Calculated properties

Q: What does LAK on r2SCAN geometries give for an O atom (neighbours Zn at 1.93 Å (which has 4 O), Zn at 1.93 Å (4 O), Ga at 1.97 Å (5 O), In at 2.34 Å (6 O); 2.74 Å from the defect) at interstitial H (charge 0; as H on metal; nearest metals Zn at 1.8 Å, Zn at 2.3 Å, In at 3.2 Å, Ga at 3.2 Å and In at 3.3 Å) in am-InGaZnO4 (remark: a learned potential made the glass; the structure isn't a minimum in HSE06; this form is never the stable one in HSE06)?
A: The isotropic component of the ¹⁷O hyperfine tensor is -16.4 MHz, the smallest-magnitude principal component of the oxygen-17 hyperfine interaction is -8.0 MHz, the principal ¹⁷O HFCC (middle in magnitude) is -8.1 MHz and the principal ¹⁷O hyperfine coupling constant of largest magnitude is -33.0 MHz.

Task: estimate the r2SCAN with semicore states result for an O atom (bonded to 3 In at 2.03 to 2.18 Å) in amorphous In-Ga-Zn oxide (In:Ga:Zn = 4:2:3) (defect-free, quenched sample 6) (remark: such values missed their lab check; a learned potential made the glass).
Answer: ¹⁷O quadrupolar coupling constant C_Q 5.12 MHz

Q: What does transition-state theory on r2SCAN+rVV10 give for the reaction aniline → NHPh* + H* (by N-H scission) on Co(0001), with a full layer of H in fcc hollows (0.84 nm² cell, gas at 10 Pa) (remark: this method missed its lab check on sticking probabilities; assumes that the H is carried off)?
A: The log10 of the net rate per site in s⁻¹ at 150 °C, for this reaction in the absence of competing ones is -15.6, the log10 of the net rate per site in s⁻¹ at 250 °C, for this reaction in the absence of competing ones is -12.7, the log10 of the net rate per site in s⁻¹ at 350 °C, for this reaction in the absence of competing ones is -10.7 and the log10 of the net rate per site in s⁻¹ at 450 °C, for this reaction in the absence of competing ones is -9.2.

Q: What does r2SCAN meta-GGA give for hydrogen interstitial (H_i) in amorphous In2O3 (q = +1, H attached to an O that binds In at 2.25 Å, 2.30 Å and 2.35 Å, with the second-nearest O 1.8 Å from H) (remark: a learned potential made the glass; this method's wavenumbers just missed their lab check)?
A: The harmonic wavenumber of the O–H stretching mode is 3140 cm-1, the bond length d(O-H) is 0.996 Å and the net atomic charge of H from Bader analysis is 0.61 e.

Task: estimate the r2SCAN+rVV10 result for a shorted capacitor of tetragonal (P4mm) PbTiO3 (001) between Pt(001) electrodes (17 cation planes thick, ending in PbO, fcc Pt strained to fit the film, abrupt single-domain model, with Sr in place of all the outermost cations at its top interface, polarized toward the top interface, planes counted from the interface that the polarization points away from) (remark: not checked against measurements).
Answer: avg. cation Bader charge, cation plane no. 7 1.43 e, avg. cation Bader charge, cation plane no. 8 2.31 e, avg. cation Bader charge, cation plane no. 9 1.43 e, avg. cation Bader charge, cation plane no. 10 2.31 e, avg. cation Bader charge, cation plane no. 11 1.43 e and avg. cation Bader charge, cation plane no. 12 2.31 e

Task: estimate the DFT-LDA result for wurtzite ZnO doped with 16.7% Mg on the cation sites (zero external stress, random alloy modelled by one Zn40Mg8O48 SQS) (remark: not checked against measurements).
Answer: square of the thickness-mode electromechanical coupling factor k_t 9.4 %

Task: estimate the rev-vdW-DF2 result for the reaction C2H6* → 2 CH3* on Si-terminated NbSi2(10-12).
Answer: d(C–C) at the saddle point for the bond being cleaved 2.25 Å, magnitude of the imaginary frequency at the transition state in the rigid-slab approximation 736 cm-1, total net Bader charge of the adsorbed species in the TS geometry -0.25 e and zero-point energy contribution to the forward activation barrier -0.15 eV

Q: What does rev-vdW-DF2 give for AlH(CH3)2* + RuCl2(CO)3* → AlH(CH3)2Cl* + RuCl(CO)3* on RuAl(100) (Al termination) (remark: this method puts whole depositions too far uphill)?
A: The energy change of the surface reaction, each species adsorbed on its own is -0.78 eV.